Simulation summary

At the PBEsol level, the (100) surface of ScW (P4/nmm) (11.2 Å film) shows a work function of 3.64 eV.

According to HSE06, NbRhAu(110) (#107) (11.9 Å thin film) has a work function of 4.92 eV.

According to AM05, NiAuIn₂(11-20) (#164) (6.2 Å thin film) has a work function of 4.04 eV.

At the optPBE-vdW level, Hf₃Au₂CuAl₃(10-10) (#189) (5.8 Å thin film) shows a work function of 4.14 eV.

At the HSE06 level, a (001) slab of Hf₂PtAu (~13 Å thick, indexed on the ordered crystal's axes, outermost Hf replaced by Zr) shows a work function of 2.88 eV.

According to vdW-DF3-opt2, La₃Cu₂Zn(110) (#123) (7.7 Å thin film) has a work function of 3.26 eV.

According to r²SCAN, BaScZn₂(110) (#123) (5.0 Å thin film) has a work function of 2.83 eV.

According to r²SCAN, YTi₂Ru₃(110) (#123) (6.6 Å thin film) has a work function of 4.14 eV.

At the AM05 level, the (10-10) surface of SrNiCu2Ga4 (R-3m) (3.6 Å film) shows a work function of 3.71 eV.

According to WC, a neutral cadmium vacancy (Vac_Cd) in a sheet of VCdI₄ (cell size N_atoms = 36) has a work function of 5.11 eV.

According to PBEsol, a (100) slab of NiAl₂ (approx. thickness: 13 Å, orientation: {111} (parent cubic basis), substitution: Si for outermost Al) has a work function of 4.80 eV.

According to r2SCAN+SOC, SnPtGe(110) (#216) (4.4 Å thin film) has a work function of 4.55 eV.

At the HSE06 level, the (10-10) surface of Y6GaAs2 (P-62m) (13.6 Å film) shows a work function of 2.88 eV.

According to r²SCAN, PbPo(110) (#225) (7.0 Å thin film) has a work function of 4.47 eV.

According to PBEsol, the (101) surface of SrCo2N2 (I4/mcm) (12.1 Å film) has a work function of 3.77 eV.

According to PBEsol, the (101) surface of CaAg4Zn2 (I4/mmm) (12.5 Å film) has a work function of 4.30 eV.

At the HSE06 level, the (101) surface of Ti5In4Al (P4/mmm) (8.7 Å film) shows a work function of 3.57 eV.

At the BEEF-vdW level, a (010) slab of La₃Bi₇ (roughly 13 Å in thickness, outermost Bi sites occupied by Sb) shows a work function of 3.66 eV.

At the PBEsol level, the (001) surface of MgPd7Sb2As2 (C2/m) (15.0 Å film) (remark: doubtful) shows a work function of 4.76 eV.

At the HSE06 level, the (001) surface of Ir2RhAl8 (Immm) (11.4 Å film) shows a work function of 4.72 eV.

At the r²SCAN level, Sc₄Ga₂O(100) (#139) (10.4 Å thin film) shows a work function of 3.17 eV.

According to PBEsol, HfCo₆Ga₅(010) (#65) (12.2 Å thin film) has a work function of 5.02 eV.

According to vdW-DF-C09, Hf₂Ni₃Cu₄(001) (#12) (18.1 Å thin film) has a work function of 4.71 eV.

At the r²SCAN level, the (10-10) surface of Sc3NiAu2 (P-3m1) (8.0 Å film) shows a work function of 3.42 eV.